First-principles data

Crystal  Symmetry  System  Functional  Remark  Result
Sr2LaRh intermetallic  No. 160  (11-20) slab, 4.1 Å thick  HSE03  doubtful: the cells may differ in a second way, such as a distortion that only some of them made, so their differences needn't come from the stated change  near-Fermi-level density of states (DOS, window half-width ≈ 0.2 eV) 1.144 states/eV per atom
TaNbWMo intermetallic  -  thin film exposing the (110) face, t ≈ 9 Å, outermost Mo atoms replaced with Co  GGA-PBEsol  -  near-Fermi-level density of states (DOS, window half-width ≈ 0.2 eV) 0.945 states/eV per atom
PdCu3 intermetallic  No. 139  -  r²SCAN  -  near-Fermi-level density of states (DOS, window half-width ≈ 0.2 eV) 0.315 states/eV per atom; mean Fermi velocity ⟨v_F⟩ 8.348 10⁵ m/s
SrMgAg5 intermetallic  No. 119  (100) slab, 10.8 Å thick  r²SCAN+SOC  -  near-Fermi-level density of states (DOS, window half-width ≈ 0.2 eV) 0.401 states/eV per atom
tin germanide (SnGe3)  No. 44  (010) slab, 20.5 Å layer with hydrogen surface passivation  r²SCAN+D3(BJ)  -  near-Fermi-level density of states (DOS, window half-width ≈ 0.2 eV) 0.023 states/eV per atom
PdRhSe3  R-3  (10-10) surface, 7.3 Å film  optB88-vdW  -  near-Fermi-level density of states (DOS, window half-width ≈ 0.2 eV) 0.580 states/eV per atom
Rh4Co5 intermetallic  No. 139  (100) slab, 7.7 Å thick  HSE  doubtful: the run may have ended in a false, metastable or unconverged electronic or spin state  near-Fermi-level density of states (DOS, window half-width ≈ 0.2 eV) 0.389 states/eV per atom; spin polarisation of the electronic states near the Fermi level -22.26 %; largest single-site spin moment (m_max) 2.363 μB
HfTi2Al4 intermetallic  No. 139  -  HISS  -  near-Fermi-level density of states (DOS, window half-width ≈ 0.2 eV) 0.460 states/eV per atom
tin bismuth selenide (SnBiSe3)  No. 11  (010) slab, 6.0 Å thick  r²SCAN+D3(BJ)+SOC  -  near-Fermi-level density of states (DOS, window half-width ≈ 0.2 eV) 0.332 states/eV per atom
CoPd4Al5 intermetallic  No. 123  (101) slab, 11.6 Å thick  HSE  -  near-Fermi-level density of states (DOS, window half-width ≈ 0.2 eV) 0.305 states/eV per atom; spin polarisation of the electronic states near the Fermi level -0.08 %; largest single-site spin moment (m_max) 1.443 μB
titanium indium nitride (Ti6In2N)  No. 164  -  r²SCAN  -  near-Fermi-level density of states (DOS, window half-width ≈ 0.2 eV) 1.079 states/eV per atom
niobium tungsten sulfide (Nb2WS6)  No. 12  two-dimensional (2D) nanosheet, thickness of 2 layers  DFT-LDA  doubtful  near-Fermi-level density of states (DOS, window half-width ≈ 0.2 eV) 0.347 states/eV per atom
Cu7Al3  C2/m  (100) surface, 12.8 Å film  TASK  -  near-Fermi-level density of states (DOS, window half-width ≈ 0.2 eV) 0.313 states/eV per atom
BaLa8Ir4 intermetallic  No. 12  (110) slab, 8.2 Å thick  HSE  -  near-Fermi-level density of states (DOS, window half-width ≈ 0.2 eV) 0.667 states/eV per atom
NbW5Mo4 intermetallic  No. 123  -  r²SCAN  doubtful  near-Fermi-level density of states (DOS, window half-width ≈ 0.2 eV) 0.542 states/eV per atom
Rh4Ni intermetallic  No. 139  (101) slab, 7.9 Å thick  HSE12s  doubtful: the run may have ended in a false, metastable or unconverged electronic or spin state  near-Fermi-level density of states (DOS, window half-width ≈ 0.2 eV) 0.882 states/eV per atom
strontium manganese germanide (SrMnGe)  No. 129  (100) slab, 6.0 Å thick  GGA-PBEsol  -  near-Fermi-level density of states (DOS, window half-width ≈ 0.2 eV) 0.882 states/eV per atom; spin polarisation of the electronic states near the Fermi level 11.04 %; largest single-site spin moment (m_max) 2.549 μB
Ti3Fe2Pd  -  (110) film, about 8 Å thick (on the ordered crystal's own axes), with Ru for the outermost Fe  r²SCAN  -  near-Fermi-level density of states (DOS, window half-width ≈ 0.2 eV) 0.768 states/eV per atom
ZrV4Ru5 intermetallic  No. 123  (110) slab, 6.3 Å thick  r²SCAN+D3(BJ)  -  near-Fermi-level density of states (DOS, window half-width ≈ 0.2 eV) 0.851 states/eV per atom
V5Sb4  I4/m  (110) surface, 20.7 Å film  r²SCAN  -  near-Fermi-level density of states (DOS, window half-width ≈ 0.2 eV) 0.672 states/eV per atom
BaSrPdAg intermetallic  No. 216  -  HSE  -  near-Fermi-level density of states (DOS, window half-width ≈ 0.2 eV) 0.502 states/eV per atom; mean Fermi velocity ⟨v_F⟩ 5.978 10⁵ m/s
Cu7Al6 intermetallic  No. 166  (10-11) slab, 12.4 Å thick  r²SCAN+D3(BJ)  -  near-Fermi-level density of states (DOS, window half-width ≈ 0.2 eV) 0.262 states/eV per atom
SrAg2In5 intermetallic  No. 71  (100) slab, 11.0 Å thick  BEEF-vdW  -  near-Fermi-level density of states (DOS, window half-width ≈ 0.2 eV) 0.503 states/eV per atom
titanium iron phosphide (TiFeP)  No. 189  (10-10) slab, 5.1 Å thick  optB86b-vdW+SOC  -  near-Fermi-level density of states (DOS, window half-width ≈ 0.2 eV) 1.107 states/eV per atom; largest single-site spin moment (m_max) 1.926 μB; largest absolute orbital contribution to an atom's magnetic moment 0.081 μB